Calculated properties

According to HSE06, La on Hf's site in amorphous HfSiO4 (mean over sites) (remark: this method missed its lab check; a learned potential made the glass; only 2 of 6 sites gave a value) has a vertical transition level (-1 → 0) relative to the valence band maximum of 0.25 eV and an E_CBM − ε_vert(-1→0) of 5.72 eV. According to r2SCAN+rVV10, amorphous Si0.924C0.076:H (34 at.% H, ρ = 2.059 g/cm³) (remark: a learned potential made the glass; the alloy has partly unmixed) has an amorphous limit of thermal conductivity (Cahill–Pohl) at 300 K of 1.1 W m⁻¹ K⁻¹, a Cahill-Pohl minimum thermal conductivity at high temperature of 1.4 W m⁻¹ K⁻¹, a v_L of 7.00 km/s and a shear-wave velocity V_S of 3.94 km/s. According to r2SCAN+rVV10, amorphous Zr0.94Sc0.06Ox (remark: a learned potential made the glass) has a specific heat capacity in the harmonic approximation at 100 K of 0.176 J g⁻¹ K⁻¹, a specific heat capacity in the harmonic approximation at 150 K of 0.282 J g⁻¹ K⁻¹, a specific heat capacity in the harmonic approximation at 200 K of 0.365 J g⁻¹ K⁻¹, a specific heat capacity in the harmonic approximation at 250 K of 0.425 J g⁻¹ K⁻¹, a specific heat capacity in the harmonic approximation at 300 K of 0.468 J g⁻¹ K⁻¹ and a specific heat capacity in the harmonic approximation at 400 K of 0.523 J g⁻¹ K⁻¹. According to HSE06, a substitutional sulfur impurity at the nitrogen site in amorphous Si3N4 (mean over sites) (remark: this method failed its lab check in oxides; a learned potential made the glass; the carrier often lies away from the defect) has a (+1/+2) charge transition level above the VBM of 0.15 eV, a (+1/+2) charge transition level below the CBM of 4.06 eV, a (0/+1) charge transition level above the VBM of 2.53 eV and a (0/+1) charge transition level below the CBM of 1.68 eV.